Within r2SCAN+rVV10, monoclinic AsIn$_{3}$Te$_{3}$ (Cm) (remark: may be too low, without LO-TO splitting) is found to have a maximum phonon wavenumber of 222 cm-1.
sodalite-type Al$_{6}$Cd$_{4}$O$_{12}$Te (T = 300 K) was studied in r²SCAN, where its phonon frequency below which 50% of the heat is carried for a grain size of 100 nm equals 64 cm-1 and its phonon frequency below which 90% of the heat is carried for a grain size of 100 nm equals 326 cm-1.
Within r²SCAN, tetragonal Cd$_{2}$CuInS$_{4}$ (I$\bar{4}$2m) (T = 300 K) is found to have a phonon frequency below which 50% of the heat is carried for a grain size of 100 nm of 43 cm-1 and a phonon frequency below which 90% of the heat is carried for a grain size of 100 nm of 91 cm-1.
2H-silver gallium oxide was studied in r²SCAN, where its averaged Ag self-IFC equals 142 N/m, its averaged Ga self-IFC equals 269 N/m and its averaged O self-IFC equals 222 N/m.
Ba2Nb2O7 (Cmc21) (at 300 K) was studied in r²SCAN, where its phonon thermal conductivity along the a axis equals 4.1 W/(m·K), its κ$_{L}$,b equals 1.4 W/(m·K) and its c-axis lattice thermal conductivity equals 1.9 W/(m·K).
orthorhombic Mg$_{3}$O$_{8}$Ta$_{2}$ (Cmce) was studied in r²SCAN, where its atomization energy per atom with SOC equals 6.33 eV atom⁻¹.
Electron carriers in orthorhombic GeMgSr (Pnma) was studied in HSE06 with spin–orbit coupling, where its largest ratio of power factor to scattering time at 300 K with a thermopower of at least 100 μV/K in magnitude equals 9.0 ×10¹⁰ W/(m K² s).
Within r2SCAN with spin–orbit coupling, holes in rhombohedral Al$_{2}$S$_{6}$Zn$_{3}$ (R3) is found to have a maximum PF/τ at 300 K of 11 ×10¹⁰ W/(m K² s), a maximum PF/τ at 600 K of 23 ×10¹⁰ W/(m K² s) and a maximum PF/τ at 900 K of 32 ×10¹⁰ W/(m K² s).
monoclinic zirconium fluoride (ZrF$_{4}$) (P2$_{1}$/c) was studied in r²SCAN, where its α$_{e}$ equals 6.70 and its average LO phonon energy equals 67 meV.
monoclinic BiLaO$_{4}$ (C2/c) was studied in HSE06, where its electronic dielectric constant equals 4.61, its refractive index equals 2.15, its birefringence Δn equals 0.160, its reflectivity below the band gap equals 0.133 and its electronic polarisability equals 11.6 Å³ per formula unit.
orthorhombic AgMnO$_{4}$V (Pnma) was studied in r2SCAN+U and HSE06, where its electronic dielectric constant equals 4.59, its lattice contribution to the permittivity ε$_{latt}$ equals 10.8, its refractive index equals 2.14, its birefringence Δn equals 0.036, its reflectivity below the band gap equals 0.132 and its electronic polarisability equals 11.4 Å³ per formula unit.
fergusonite holmium niobate (T = 300 K) was studied in r²SCAN, where its frequency ω at which the normalized cumulative κ$_{L}$ reaches 50% equals 69 cm-1 and its frequency ω at which the normalized cumulative κ$_{L}$ reaches 90% equals 296 cm-1.
Within r²SCAN, monoclinic Ag$_{2}$HgS$_{3}$SeSi (Cm) is found to have a static dielectric constant κ of 13.8.
orthorhombic AsBa$_{2}$InSe$_{5}$ (Cmc2$_{1}$) was studied in r2SCAN+rVV10 (remark: has imaginary modes; without LO-TO splitting), where its ω$_{max}$(Γ) equals 247 cm-1.
monoclinic Ag$_{2}$Sn$_{3}$Te$_{4}$ (C2/m) was studied in r2SCAN+rVV10, where its DOS-weighted average phonon frequency ω$_{av}$ equals 80 cm-1, its first-moment Debye temperature equals 154 K, its largest phonon band gap equals 0 cm-1, its zero-point energy (ZPE) equals 14.9 meV atom⁻¹ and its mass-specific isochoric heat capacity at 298 K equals 0.204 kJ/(kg K).
Within r²SCAN, tetragonal Ge$_{2}$Pd$_{2}$Sm (I4/mmm) is found to have an averaged Sm self-IFC of 76 N/m, an averaged Pd self-IFC of 99 N/m and an averaged Ge self-IFC of 142 N/m.